DFT results

[LAK on r²SCAN geometries] low-density a-InGaZnO4 model with ρ = 5.53 g·cm⁻³, Zn atom (bonded to 5 O; 3.06 Å from the defect) at interstitial H (charge -1; as a hydroxyl; nearest metals Zn at 2.3 Å, Zn at 2.4 Å, Ga at 3.0 Å, In at 3.0 Å and Zn at 3.0 Å) (remark: such values missed their lab check; a learned potential made the glass; metals trap two of the electrons, and in HSE06 such forms are almost never as stable as charge +1; includes a lasting rearrangement of the glass): ⁶⁷Zn C_Q = -26.6 MHz